Simulation summary

Crystal; Case; Method; Remark; Energy relative to O on the surface [eV]
atomic oxygen incorporated interstitially just below the (111)-oriented Pt surface; 7 O adatoms per cell (14.8 nm⁻²), the most weakly bound one moved to its preferred site between 2.15 and 4.3 Å deep while the rest remain adsorbed; r²SCAN+rVV10 on rescaled rev-vdW-DF2 geometries; "the same calculation in rev-vdW-DF2 missed its lab check on pure metals; metastable, as a structure with a displaced host atom lies lower; reference state: metastable, as a structure with a displaced host atom lies over 1 eV lower"; 0.03
subsurface interstitial O under the Rh(100) surface; the most weakly bound atom of an adsorbed layer of 5.2 O atoms/nm² (3 per cell), with the others left on the surface, most stable site 2.15 to 4.3 Å deep; r²SCAN+rVV10 on rescaled rev-vdW-DF2 geometries; "the same calculation in rev-vdW-DF2 missed its lab check on pure metals; metastable, as a structure with another adatom moved lies lower"; 3.28
interstitial O beneath the Al-terminated (110) surface of γ-TiAl; indices of the four-atom cell, the most weakly bound atom of an adsorbed layer of 10.2 O atoms/nm² (7 per cell), with the others left on the surface, most stable site up to 2.15 Å deep; BEEF-vdW on rescaled rev-vdW-DF2 geometries; "the same calculation in rev-vdW-DF2 missed its lab check on pure metals; metastable, as a structure with another adatom moved lies lower"; 0.24